Calculated properties

monoclinic IrTe₂ (C2/m), r2SCAN-relaxed structure, b < c < a
functional: LAK
mean Fermi velocity: 5.13 ×10⁵ m/s

amorphous form of InGaZnO₄, O atom (bonded to 2 Ga and 1 Zn; 3.14 Å from the defect) at an O vacancy holding one H (charge +1; as H on metal; the missing O was bonded to 1 Ga and 2 Zn; nearest metals Zn at 1.8 Å, Zn at 2.6 Å, Ga at 3.5 Å, Zn at 3.6 Å and Zn at 3.6 Å)
functional: r²SCAN
remark: such values missed their lab check; a learned potential made the glass; includes a lasting rearrangement of the glass
quadrupole coupling C_Q of ¹⁷O: 4.64 MHz
field-gradient asymmetry η: 0.72

a-SiO₂ on a-InGaZnO₄, In atom (bonded to 4 O at 2.03 to 2.49 Å and 1 N at 2.09 Å; bonded to the added N; at the interface) at an O vacancy with added N (charge -1; 0.9 Å into the amorphous InGaZnO4 from the interface) in a stack
functional: HSE06 ΔSCF
remark: atoms' shifts narrowly missed their lab check; one small model of the interface
core-level In 3d binding-energy shift (relative to the same atom without the defect): -0.93 eV

gas-phase reaction CF3Cl → CF3 + Cl
functional: a collision-limit estimate on r2SCAN-D4//PBE0-D3(BJ)
remark: not checked against measurements
log10 of an upper bound on the high-pressure rate constant in s⁻¹ (200 °C): -21.2
log10 of an upper bound on the high-pressure rate constant in s⁻¹ (300 °C): -14.5
log10 of an upper bound on the high-pressure rate constant in s⁻¹ (400 °C): -9.8

ZrO₂:Gd (Pca2₁, 6.25% cation-site substitution, 1.56% of O sites vacant for charge balance), (001) film, -1% biaxial strain, Zr₃₀Gd₂O₆₃ SQS cell, single domain, axis 1 = long axis, axis 3 ∥ P (fluorite reference)
functional: DFT-LDA
remark: not checked against measurements
elastic constant C11: 277 GPa
elastic constant C22: 401 GPa
elastic constant C33: 409 GPa
elastic constant C23: 160 GPa
elastic constant C13: 112 GPa
elastic constant C12: 200 GPa

bare TiN(100), reaction [C4H10N]* + MoCl5 → Cl* + [C4H10N]MoCl4 at a full inhibitor layer of butylamine (bound by BuNH2 → C4H10N* + ½ H2; 5.6 per nm²), 1.78 nm² cell
functional: r2SCAN+rVV10
remark: not checked against measurements; the separated products may be too high
reaction energy (from the separated reactants to the separated products): -1.05 eV

V_Cl in free-standing monolayer BiOCl
functional: rev-vdW-DF2
remark: such values missed their lab check
transition level above valence band (-1/-2): 3.47 eV
transition level below conduction band (-1/-2): -0.71 eV
transition level relative to the vacuum level (-1/-2): -4.19 eV
transition level above valence band (+1/-1): 2.76 eV
transition level below conduction band (+1/-1): -0.01 eV
transition level relative to the vacuum level (+1/-1): -4.90 eV

amorphous Al₂O₃ with 7.2 OH groups/nm², surface Al atom (bonded to 5 O, and to F of the adsorbate; 1.8 Å below the adsorbate-free surface's top heavy atom) beside intact adsorbed SF4, adsorption density 0.90 nm⁻²
functional: r2SCAN ΔSCF on r2SCAN+rVV10 geometries
remark: its lab check passed, but had no case like this; one small patch, and a learned potential made the glass; the surface is metastable, as it has a lower form; partly dissociated, with a bond stretched by over 18%; its calibration, in a metal, may not carry over; at best metastable, as a reacted form is lower
core-level Al 2p3/2 binding energy (from the vacuum level of the adsorbate-free surface, calibrated to one measured line): 80.04 eV

Si(100)-(2×1), with one Cl on each dimer atom, reaction Cl* + aniline → NHPh* + HCl, 1.18 nm² cell, gas at 10 Pa
functional: transition-state theory on r2SCAN+rVV10
remark: this method missed its lab check on sticking probabilities; the saddle may be that of another motion
log10 of the net rate per site in s⁻¹, ignoring competing reactions (150 °C): -6.5
log10 of the net rate per site in s⁻¹, ignoring competing reactions (250 °C): -5.5
log10 of the net rate per site in s⁻¹, ignoring competing reactions (350 °C): -4.8
log10 of the net rate per site in s⁻¹, ignoring competing reactions (450 °C): -4.3

Si-O bond breaking by H2O in the water-solvated Si(OH)₃-OSi(OH)₃ cluster model of SiO₂, associative pathway in pure water, 2 extra explicit H2O
functional: LC-ωPBE-D3(BJ)/SMD//B3LYP-D4
remark: this method missed its lab check
Gibbs energy of the reactant complex relative to the separated reactants (25 °C): 3.7 kJ/mol
Gibbs energy of the first intermediate relative to the separated reactants (adduct, 25 °C): 61.2 kJ/mol
Gibbs energy of the second intermediate relative to the separated reactants (adduct, 25 °C): 89.1 kJ/mol
Gibbs energy of the third transition state relative to the separated reactants (Si-O breaks and H transfer, 25 °C): 89.4 kJ/mol
Gibbs energy of the product complex relative to the separated reactants (25 °C): 24.2 kJ/mol

Ce-alloyed polar Pca2₁ Hf₀.₅Zr₀.₅O₂ with Ce on 6.25% of cation sites, (111) layer, +1% biaxial strain, one quasi-random Hf₁₅Zr₁₅Ce₂O₆₄ structure, lowest polarization-inversion path found with no constraint on the path, 32 formula units
functional: HSE06 on r2SCAN+rVV10 geometries
calculated band gap (at the transition state): 4.1 eV

CH₃CHCH₂* on Al-terminated RuAl(100)
functional: r2SCAN+rVV10//rev-vdW-DF2
remark: the same calculation in rev-vdW-DF2 missed its lab check on binding energies
harmonic free energy of adsorption at 10 Pa (200 °C): 0.54 eV
harmonic free energy of adsorption at 10 Pa (300 °C): 0.80 eV
harmonic free energy of adsorption at 10 Pa (400 °C): 1.06 eV

gas-phase dissociative ionization e⁻ + B(SiMe3)Cl2 → B(SiMe3)Cl⁺ + Cl + 2 e⁻
functional: r2SCAN-D4//ωB97X-D3(BJ)
remark: not checked against measurements
thermochemical threshold energy at 0 K: 11.41 eV

Ta-site Rh in amorphous TaC, mean value over the sites sampled
functional: RPBE on r2SCAN geometries
remark: not checked against measurements; a learned potential made the glass; some hops don't start from their lowest state; some hops differ from the host atom's; sites were chosen for an easy hop of the host's atom
binding energy to a neighbouring Ta vacancy (positive if they attract): -0.25 eV
activation energy of the vacancy hop relative to Ta's own (barrier difference less binding): -0.50 eV

α-quartz SiO₂(0001) with a geminal silanol density of 9.7 nm⁻², surface O atom (bonded to Si, and to Sn of the adsorbate; accepting an H bond from O; 0.1 Å above the adsorbate-free surface's top heavy atom) beside reacted Sn(NMe2)4 (turned into C8H26N4Sn (with H2 from the slab, on O)), adsorption density 0.70 nm⁻²
functional: HSE06 ΔSCF on r2SCAN+rVV10 geometries
remark: its lab check passed, but had no case like this; other products may be lower
core-level O 1s binding energy (from the vacuum level of the adsorbate-free surface, calibrated to one measured line): 537.24 eV
core-level O 1s binding-energy shift (relative to the substrate's own line): -0.74 eV

cubic Mo (Im3̄m), freestanding 1.73 nm thick membrane with (100) surface orientation, made, 11 monolayers
functional: RPBE on rescaled r2SCAN geometries
density of states at the Fermi level: 0.805 states/(eV atom)

Ru(0001) surface with a 1/4 ML p(2×2) oxygen adlayer in hcp hollow sites, Cl atom (bonded to 3 Ru of the surface) of reacted SnCl4 (split into Cl3Sn (on O and Ru) and Cl (on Ru)), adsorption density 0.99 nm⁻²
functional: r2SCAN on r2SCAN+rVV10 geometries
remark: other products may be lower
Bader charge of Cl (ground state): -0.42 e
Bader charge of Cl (with the core hole, counting its charge): 0.00 e
adsorbate's gain of Bader electrons with the core hole (which overstates the charge transfer): 0.63

cyclo[CH₂CH₂CH₂CH₂CH₂CH] surface species on nickel (111)
functional: RPBE//rev-vdW-DF2
remark: the same calculation in rev-vdW-DF2 missed its lab check
formation energy (against CH4(g) and H2(g)): 6.16 eV

amorphous In-Ga-Zn oxide (In:Ga:Zn = 2:1:1), O atom (neighbours Zn at 1.87 Å (which has 4 O), In at 2.16 Å (6 O), In at 2.25 Å (5 O), In at 2.26 Å (5 O); 2.75 Å from the defect) at an O vacancy (charge +2; the missing O was bonded to 3 In and 1 Zn; nearest metals In at 2.2 Å, In at 2.2 Å, In at 2.4 Å, Zn at 2.9 Å and In at 3.6 Å), 1 eV broadening, energy scale calibrated to ZnO's measured peak
functional: r2SCAN with a full core hole
remark: not checked against measurements; a learned potential made the glass; includes a lasting rearrangement of the glass
peak cross-section of the O K-edge absorption (1st of 4 peaks): 1.05 Mb
peak cross-section of the O K-edge absorption (2nd of 4 peaks): 0.71 Mb
peak cross-section of the O K-edge absorption (3rd of 4 peaks): 0.48 Mb
peak cross-section of the O K-edge absorption (4th of 4 peaks): 0.49 Mb

native copper oxide modeled as Cu₂O(100) with 5.6 bridging OH nm⁻², reaction Mo(NMe2)4 → Mo(NMe2)3* + NMe2* (with further changes of bonds; Mo(NMe2)4 = tetrakis(dimethylamido)molybdenum), 1.43 nm² supercell, gas pressure 10 Pa
functional: transition-state theory on optB88-vdW//r2SCAN+rVV10
remark: r2SCAN+rVV10 missed its lab check on sticking probabilities; a lower path may exist; its electronic state is in doubt; with estimated vibrations
log10 of the rate constant of the reaction from the adsorbed state in s⁻¹ (250 °C): 2.9

aqueous [Ru(NH3)2(H2O)4]³⁺, octahedral, doublet
functional: ωB97M-V/SMD//B3LYP-D4 with no outer waters
Wiberg bond order from Ru to ammonia: 0.50
lowest Wiberg bond order from Ru to water: 0.30
highest Wiberg bond order from Ru to water: 0.41

amorphous In-Ga oxide (In:Ga = 1:2), O atom (bonded to 1 In and 2 Ga; 3.01 Å from the defect) at an O vacancy (charge 0; the missing O was bonded to 1 In and 2 Ga; nearest metals Ga at 1.6 Å, Ga at 1.8 Å, In at 2.2 Å, Ga at 3.2 Å and Ga at 3.5 Å)
functional: HSE06 on r2SCAN geometries
remark: such values missed their lab check; a learned potential made the glass
quadrupole coupling C_Q of ¹⁷O: 4.28 MHz

Ge–H bond cleavage in the germanium cluster model GeH(GeH₃)₂-H by HF₂⁻ in aqueous solution, 1 further explicit water, etchant at 1 mol/L, direct path with no adduct
functional: PBE0-D3(BJ)/SMD//B3LYP-D4
remark: this method missed its lab check; with so few waters the separated reactants lie too high, so the etchant seems too reactive
Gibbs energy of the reactant complex relative to the separated reactants (25 °C): 32.8 kJ/mol
Gibbs energy of the transition state relative to the separated reactants (Ge-F forms, Ge-H breaks and H transfer, 25 °C): 133.9 kJ/mol
Gibbs energy of the product complex relative to the separated reactants (25 °C): 41.4 kJ/mol

rock-salt MgO, substitutional As impurity at the Mg site, 1E20 defects/cc, defect charge +3, free-carrier scattering off
functional: PBEsol (partly with r2SCAN force constants) + T-matrix and Boltzmann transport
remark: the same calculation in r2SCAN missed its lab check on dopants that give free carriers; the defect's scattering is probably a little low
lattice thermal conductivity at 300 K (with only the defect's force-constant change): 43.0 W/(m K)